FeNi6Sb (P-6m2)
functional: r²SCAN
magnetization M: 0.73 Bohr magnetons per atom

Fe2GaO2(BO3) (Pbam)
functional: r2SCAN+U
magnetization M: 0.44 Bohr magnetons per atom